DFT results

Task: estimate the LAK on r2SCAN geometries result for an O atom (bonded to 4 In; 2.99 Å from the defect) at an O vacancy (charge +2; the missing O was bonded to 3 In; nearest metals In at 2.2 Å, In at 2.4 Å, In at 2.7 Å, Zn at 2.9 Å and In at 3.4 Å) in amorphous indium-zinc oxide (5:1 In:Zn) (remark: such values missed their lab check; a learned potential made the glass).
Answer: ¹⁷O quadrupolar coupling constant C_Q 1.57 MHz

Q: What does RPBE//rev-vdW-DF2 give for AlH(CH3)2 adsorbed on Al-terminated θ-CuAl2(001) precovered with 2.2 dmap per nm² (1.83 nm² cell, dmap: 1-dimethylamino-2-propoxide) (remark: the same calculation in rev-vdW-DF2 missed its lab check on clean surfaces; the layer rearranges into a higher form than its reference, and a lower one may exist; the clean surface's cell may differ in width; it binds differently on the clean surface)?
A: The ΔΔE_ads vs. clean surface (positive = weaker binding) is 0.48 eV.

Q: What does HSE give for the H–Al complex (H_{i}–Al_{Ge}) in alpha-quartz GeO2 (P3121) (minimum-energy configuration at every charge state) (remark: not checked against measurements)?
A: The (+/0) CTL above the VBM is 0.60 eV, the ∂(ε(+1/0) − E_VBM)/∂P is 24 meV/GPa and the pressure coefficient of the energy separation from the (+1/0) level up to the CBM is 32 meV/GPa.

Task: estimate the r2SCAN+rVV10//rev-vdW-DF2 result for the reaction Ni(dmap)2* → Ni(dmap)* + dmap* on Ni/Si-terminated NiSi(111) precovered with 13.0 Si per nm² (1.54 nm² cell, dmap: 1-dimethylamino-2-propoxide) (remark: the same calculation in rev-vdW-DF2 missed its lab check on clean surfaces' barriers; the search may have missed a lower arrangement of the layer; the clean surface was searched harder than the layer; it binds differently on the clean surface; the clean surface's cell may differ in width).
Answer: ΔEa,app (covered − clean), with gas-phase reference states 2.97 eV

Q: What does DD-PBE0 on HSE06 geometries give for the Ti–Sc complex (Ti_{Mg}–Sc_{Mg}) in periclase (MgO) (charge +1, spin 1, about C2v symmetry, nucleus: O with 5 Mg at 2.08 to 2.12 Å and 1 Ti at 2.16 Å, 2.16 Å from the atom with the most spin, mean of 2 alike) (remark: the sign means little, as η is near 1)?
A: The ¹⁷O NQCC is 0.31 MHz.

Task: estimate the PBEsol on HSE06 geometries result for the Zn–Ge complex (Zn_{Al}–Ge_{Al}) in sapphire (Al2O3) (charge +1, spin 1/2, about C1 symmetry, nucleus: O with 3 Al at 1.87 to 1.94 Å and 1 Zn at 2.08 Å, 2.58 Å from the atom with the most spin).
Answer: isotropic part of the ¹⁷O hyperfine tensor -17.0 MHz, ¹⁷O anisotropic hfi parameter (A∥ − a)/2 -27.0 MHz, ¹⁷O NQCC -2.94 MHz and spin density integrated over the atom's Voronoi cell 0.168 electrons

Q: What does PBEsol on HSE06 geometries give for the Zr–Li complex (Zr_{Ga}–Li_{Ga}) in monoclinic Ga2O3 (charge +1, spin 1, on the Ga site with 4 O at a mean 1.84 Å and the Ga site with 6 O at a mean 2.00 Å, about C1 symmetry, nucleus: Ga with 6 O at 1.93 to 2.06 Å, 2.01 Å from the atom with the most spin)?
A: The CQ(⁶⁹Ga) is 10.6 MHz and the spin density integrated over the atom's Voronoi cell is -0.006 electrons.

Q: What does ωB97M-V/C-PCM//B3LYP-D4 give for the aqueous-phase attack of the HF2⁻ ion that cleaves the Si–N bond of Si(NH2)3-NH2 (a cluster representing silicon nitride) (2 extra explicit H2O, [etchant] = 1 M, associative pathway) (remark: this method missed its lab check; the change with temperature is unreliable; ωB97M-V's Si-N barriers are far below those from measured etch rates)?
A: The log10 of the pseudo-first-order Eyring rate constant per bond in s⁻¹ at 80 °C and 1 mol/L etchant is 3.4.

Q: What does LAK on r2SCAN geometries give for a Ga atom (bonded to 4 O; 3.77 Å from the defect) at an O vacancy with one H 3.4 Å away (charge -1; as H on metal; the missing O was bonded to 3 In and 1 Zn; the metals nearest to the vacant site are Ga at 1.6 Å, In at 1.7 Å, In at 2.4 Å, Zn at 3.0 Å and In at 3.6 Å) in amorphous In-Ga-Zn oxide (In:Ga:Zn = 2:1:1) (remark: such values missed their lab check; a learned potential made the glass; metals trap two of the electrons, and in HSE06 such forms are almost never as stable as charge +1)?
A: The C_Q(⁷¹Ga) is 19.2 MHz.

Task: estimate the GGA-PBEsol result for the band of the N-H stretch of NH bonded to C and two W (one mode per cell) at the reacting site after the step aniline → NHPh* + H* (aniline dissociates at a bond to H) on bare W(110) (1.1 nm² cell) (remark: such values missed their lab check in r2SCAN+rVV10; the product may have lower forms).
Answer: wave number (harmonic) 3353 cm⁻¹

Q: What does DD-RSH-CAM give for Pd in an interstitial position (Pd_{i}) in zircon-type HfO4Si (remark: a lower state may be missing; this method missed its lab check on levels)?
A: The zero-phonon transition energy for hole capture by the q = 0 defect is 4.89 eV, the Franck–Condon relaxation energy on hole trapping by the 0 charge state is 1.33 eV, the mean phonon energy Eph for capture of a hole by the 0 charge state is 72 meV, the Huang–Rhys factor S (lower bound, hole capture, q = 0) is 18.6, the classical activation energy for non-radiative capture of a hole by the defect with charge 0 is 2.39 eV and the PL band maximum ħω_max for radiative capture of a VBM hole in charge state 0 is 3.56 eV.

Q: What does r2SCAN+rVV10 give for a shorted capacitor of polar (Pca21) Hf0.5Zr0.5O2 (111) between Ru(0001) electrodes (6 cation planes thick, ordered alloy, hcp Ru strained to fit the film, abrupt single-domain model, polarization counted from cubic fluorite, with Nb in place of the metal of the electrode's first plane at its top interface, polarized away from the top interface) (remark: not checked against measurements)?
A: The out-of-plane internal field E_int in the film (positive if parallel to the polarization) is 7.1 MV/cm.

Q: What does r2SCAN on r2SCAN+rVV10 geometries give for an O atom (bonded to H and O, and to Si of the surface) of intact adsorbed H2O2 on bare β-Si3N4 (0001) surface (surface coverage 0.67 nm⁻²) (remark: the surface is metastable, as it has a lower form; at best metastable, as a reacted form is lower; less sure, as electrons probably drifted into a level that the hole pulls down)?
A: The final-state Bader charge of O, including the core-hole charge is -0.63 e and the core-hole-induced increase in the adsorbate's Bader electron count (overestimates CT) is 0.46.

Task: estimate the LC-ωPBE-D3(BJ)/SMD//B3LYP-D4 result for Ge-Ge bond breaking by HF in aqueous germanium etching (cluster model Ge(OH)2F-GeH3) (3 extra explicit H2O, [etchant] = 1 M, associative pathway) (remark: this method missed its lab check).
Answer: reactant-complex free energy at 25 °C, referenced to the free reactants 21.4 kJ/mol, ΔG_TS1 vs. isolated reactants (Ge–F bond making plus 2 H transfers, T = 25 °C) 54.8 kJ/mol, ΔG(INT1, adduct) at 25 °C relative to separated reactants 23.1 kJ/mol, free energy of the second transition state (Ge–Ge bond breaking with hydrogen transfer) with respect to the isolated reactants at 25 °C 190.1 kJ/mol, ΔG(separated reactants → Int2) at 25 °C, with the bond cleaved and a new substituent on the central atom 180.4 kJ/mol and Gibbs free energy of the product complex relative to the separated reactants at 25 °C 22.0 kJ/mol

Q: What does harmonic transition-state theory on r2SCAN+rVV10//rev-vdW-DF2 give for the reaction SiH4* → SiH3* + H* on Co/Si-terminated CoSi2(110) (remark: the same calculation in rev-vdW-DF2 missed its lab check on barriers; it probably has a faster way to split; no saddle, as the path falls straight to the products; a reactant or product has no intact minimum)?
A: The lg(k_rev/s⁻¹) at 300 °C, site-normalised, unit coverages is 2.6.

Task: estimate the r²SCAN result for vacancy-assisted Pd migration in SiTi (Pnma) (replacing titanium, paired with a titanium vacancy, axes b < c < a, rich limits from the pure elements or spontaneous vacancy formation, competing compounds not considered) (remark: this method missed its lab check; diffusion in real samples may be far faster).
Answer: Ea for diffusion, equilibrium cv, Ti-rich 6.24 eV and Ea for diffusion, equilibrium cv, Si-rich 4.63 eV

Q: What does LAK ΔSCF on r2SCAN geometries give for an O atom (bonded to 1 Si at 1.68 Å and 2 Hf at 2.15 to 2.31 Å; bonded to the added Si; 2.1 Å into the monoclinic HfO2(010) from the electrode's outer plane) at Si on Ti's site (0.5 Å outside the electrode's outer plane) in a stack of monoclinic HfO2(010) between TiN(001) electrodes (remark: atoms' shifts narrowly missed their lab check; one small model of the interface; the stack has a lower, rebuilt form; the oxide's binding energies are probably too high)?
A: The O 1s XPS peak position in binding energy (EF = 0, calibrated to one measured peak) is 531.46 eV.

Q: What does HSE give for the Zr–C complex (Zr_{Hf}–C_{O}) in monoclinic HfO2 (P21/c) (charge -1, spin 1/2, on the O site with 4 Hf at a mean 2.20 Å, about C1 symmetry, nucleus: O with 3 Hf at 2.12 to 2.28 Å and 1 Zr at 2.29 Å, 2.69 Å from the atom with the most spin) (remark: this charge is never the stable one)?
A: The Np↑ − Np↓ in the atom's PAW sphere is 0.023 electrons.

Task: estimate the LAK on r2SCAN geometries result for an O atom (bonded to 1 Ga and 2 Zn; 2.82 Å from the defect) (the higher in coupling of 2 such) at an O vacancy holding two H (charge 0; as two H on metals; the missing O was bonded to 2 Ga and 1 Zn; nearest metals Ga at 2.0 Å, Zn at 2.0 Å, Ga at 2.3 Å, Ga at 3.2 Å and Ga at 3.2 Å) in amorphous gallium-zinc oxide (2:1 Ga:Zn) (remark: such values missed their lab check; a learned potential made the glass).
Answer: ¹⁷O quadrupolar coupling constant C_Q 5.10 MHz

Q: What does r2SCAN on r2SCAN+rVV10 geometries give for the reaction Zn-O + NH3 → Zn-NH2 + H-O of one molecule with one Zn-O bond in a-InGaZnO4 (at one 1.97 Å bond picked for a low transition state, with the attacked Zn bonded to 5 O, and the leaving O to 2 Zn, 1 Ga and 1 In at angles of 91°, 104° and 148° to the bond) (remark: barely checked against measurements; a learned potential made the glass; other bonds change too; probably about 0.2 eV too low, to judge by coupled cluster on molecules; the search is unsure in glasses with a metal; the attacked bond doesn't fully break; includes a lasting rearrangement of the glass; a higher saddle may lie on the way)?
A: The E(TS) − E(free molecule) − E(empty glass) is 0.29 eV.

Task: estimate the r²SCAN result for a free-standing 2.9 nm thick (0001) film of Re (P63/mmc) (13 atomic layers thick, [11-20] transport at 300 K, states projected onto atom-centered spheres) (remark: a lower magnetic state may have been missed).
Answer: ballistic conductance projected onto layer 1 from the top, normalized to the total 9.1 %, ballistic conductance projected onto layer 2 from the top, normalized to the total 6.0 %, ballistic conductance projected onto layer 3 from the top, normalized to the total 7.8 %, ballistic conductance projected onto layer 4 from the top, normalized to the total 7.1 %, ballistic conductance projected onto layer 5 from the top, normalized to the total 8.5 % and ballistic conductance projected onto layer 6 from the top, normalized to the total 7.2 %

Task: estimate the PBE0-D3(BJ)/SMD//B3LYP-D4 with 12 explicit outer waters result for the aqueous-phase ligand exchange between [TaO(OH)3(H2O)2] and C5H9NO2 yielding [Ta(C5H9NO2)(OH)5] + H2O (ligand, in any protonation state: L-prolinate) (remark: not checked against measurements, and ωB97M-V/SMD's mean absolute error on binding constants is 2.5 log units).
Answer: base-10 logarithm of the equilibrium constant at 25 °C -0.2

Q: What does rev-vdW-DF2 give for the surface reaction HCOOH(ads) → CHOH(ads) + O(ads) on Cp-covered Rh(211) (1.7 Cp nm⁻²) (slab cell with a surface area of 1.78 nm²) (remark: not checked against measurements; the search may have missed a lower arrangement of the layer)?
A: The energy change of the surface reaction, each species adsorbed on its own is -0.27 eV.

Task: estimate the optB88-vdW on rev-vdW-DF2 geometries result for an ordered monolayer of the carboxylic acid C12H24O2 (R-COOH → RCOO* + ½ H2, R = undecyl) on bare Pt(111) substrate (4.28 × 10¹⁴ molecules/cm², 2 per cell) (remark: this kind of calculation missed its lab check; such changes were mostly too negative; noisy by about 0.05 eV).
Answer: ΔΦ -1.96 eV

Task: estimate the r²SCAN result for an O atom (bonded to 3 In and 2 Zn at 2.09 to 2.48 Å) in a-In–Ga–Zn–O with cation ratio In:Ga:Zn = 3:2:1 (pristine, quenched model 5) (remark: such values missed their lab check; a learned potential made the glass).
Answer: ¹⁷O quadrupolar coupling constant C_Q -2.88 MHz and ηQ 0.17

Q: What does HSE give for the vacancy–C complex (V_{Al}–C_{N}) in wurtzite AlN (spin-polarized, total moment 0 μB at charge state 0 and 1 μB at charge state -1, not the lowest-energy structure but a metastable one at charge state 0) (remark: one charge is never the lowest (negative U); the same atoms are lower as another defect; a lower electronic state was found; such energies were too low in their lab check)?
A: The vertical luminescence energy for conduction-band electron capture, initial defect charge 0 is 4.53 eV, the vertical optical transition energy for electron ionization at q = -1 is 5.45 eV, the Eem^vert (h⁺ capture, initial q = -1) is 0.15 eV and the vertical excitation energy from the VBM to the defect level, initial charge state 0 is 1.06 eV.

Task: estimate the GGA-PBEsol result for the vacancy–N complex (V_{Se}–N_{Se}) in 2H-Se2W (2H polytype, at the measured lattice, charge +1, C3v symmetry, local vibrational mode: the highest of 2, 2-fold degenerate).
Answer: wave number within the harmonic approximation 710 cm⁻¹

Q: What does DD-PBE0 give for N on O's site in amorphous In-Ga oxide (In:Ga = 1:5) (at an O site originally bonded to Ga at 1.84 Å, Ga at 1.91 Å, Ga at 1.95 Å, Fermi level at the conduction band minimum, against ½N2 and ½O2) (remark: a learned potential made the glass; not checked against measurements, and a related check on crystals missed; a single hole may be bound too weakly; one site in one model)?
A: The ΔEf (charge 0) is 4.50 eV.

Q: What does r2SCAN+rVV10 on r2SCAN geometries give for cleavage through a sheet of Os on Ru sites in the (0001) plane of Ru (P63/mmc) (1 Os per 4 primitive in-plane unit cells (planar density 3.95 × 10¹⁴ cm⁻²), electrically neutral cell, fracture plane between layers initially 2.13 Å apart) (remark: not checked against measurements)?
A: The energy per unit cross-sectional area to cleave into two relaxed surfaces is 6.63 J m-2.

Task: estimate the r²SCAN result for an O atom (bonded to 4 Zn; 3.42 Å from the defect) at interstitial H (charge -1; as a hydroxyl; nearest metals Zn at 2.6 Å, In at 2.7 Å, Ga at 2.8 Å, Zn at 2.8 Å and In at 2.8 Å) in a-In–Ga–Zn–O with cation ratio In:Ga:Zn = 5:1:6 (remark: not checked against measurements; a learned potential made the glass; it may ionize in a larger cell; metals trap two of the electrons, and in HSE06 such forms are almost never as stable as charge +1; without the cell's charged background, about 0.2 eV higher per unit of positive charge; with the core hole its sign may differ).
Answer: initial-state O 1s core-level binding energy shift relative to the O average in the defect-free film 0.66 eV and defect-induced initial-state shift in the O 1s binding energy of the same atom 0.09 eV

Q: What does HSE06 (partly with r2SCAN force constants) + T-matrix give for Al on B's site in BN (F-43m) (neutral) (remark: not checked against measurements)?
A: The lowest resonance frequency of phonon scattering from scattering phase shifts, sharp and broad resonances alike is 11 THz.

Q: What does rev-vdW-DF2 give for the TaCl5 adsorption complex on clean Ta(110) (molecularly adsorbed at 0.81 per nm²) (remark: at best metastable, as a reacted form is lower in r2SCAN+rVV10)?
A: The shortest bond from adsorbate Ta to surface Ta is 2.70 Å.